{"formula": "NiS", "sg": "F-43m", "xc": "DFT (LDA)", "formation enthalpy [eV/atom]": -0.50, "experiment": "NiS (phase not stated): formation enthalpy -20.4 kcal/mol (298 K)"}
{"formula": "Ba₃Bi₂O₈", "sg": "#166", "xc": "r2SCAN+D3(BJ)", "volume per atom [Å3/atom]": 18.3}
{"formula": "Sc₅C₃N", "sg": "#186", "case": "[0001]–[11̄00] shear strain: +3%", "xc": "DFT-PBEsol", "remark": "doubtful: differences from other cells or methods may come from unequal k-meshes, smearings or other settings", "wavenumber of the lowest-lying optical phonon at the Brillouin zone centre (negative if imaginary) [cm-1]": 36.06}
{"formula": "SnSiGe₂", "sg": "#26", "xc": "HISS", "volume per atom [Å3/atom]": 24.3}